First-principles data

gaseous HfCp(NMe2)2, name: (cyclopentadienyl)bis(dimethylamido)hafnium by r2SCAN-D4//ωB97X-D3(BJ) (remark: not checked against measurements; more diffuse functions might bind the anion more; the ion is at best metastable) => adiabatic electron affinity E_ea 0.03 eV, negative-ion vertical detachment energy 0.06 eV
gaseous Fe(C6H6), name: (benzene)iron by r2SCAN-D4//ωB97X-D3(BJ) (remark: not checked against measurements; a ground state's spin is unsure) => adiabatic electron affinity E_ea 0.62 eV, negative-ion vertical detachment energy 0.65 eV